Calculated properties

ordered Hf0.5Zr0.5O2 (Cmmm)
functional: WC
remark: doubtful: it includes the strain energy of another functional's geometry
energy of formation: -3.6 eV per atom

AlB3N4 (Imm2)
functional: GFN1-xTB (tight binding)
remark: doubtful: it relaxed to a cell whose proportions differ from the given one's by over 8%
mean electron mass: 1.40 electron masses